Simulation summary

According to LDA, a film, in (11-20) orientation, of ZrB2 (with a thickness of about 9 Å) has an E_vac − E_F of 4.17 eV.
According to GGA-PBEsol, scrutinyite-type SnO2 has an E_f of -1.72 eV/atom. When SnO2 (rutile, P42/mnm) is measured, the formation enthalpy is -138.8 kcal/mol.
According to CHGNet 0.3.0 (machine-learned potential), the (100) surface of rutile VO2 (space group P42/mnm) (4.5 Å film) has a specific surface energy of 0.50 J/m2.
At the LDA level, HfSi2N4 (space group Pm) shows a unit cell dimension a of 7.689 Å, a lattice constant b of 3.044 Å, a unit-cell parameter c of 7.767 Å and a β (conventional cell) of 114.2 °.